Compound & Symmetry & Method & Result \\
\hline
orthorhombic YPSe & Pnma, No. 62 & HSE06 & theoretical least direct gap 0.56 eV; theoretical band gap with spin-orbit coupling 0.33 eV; theoretical least direct gap with spin-orbit coupling 0.55 eV \\
tetragonal Rb2PdI2Cl4 & I4/mmm, No. 139 & r²SCAN+rVV10 & theoretical least direct gap 0.95 eV; theoretical band gap with spin-orbit coupling 0.50 eV \\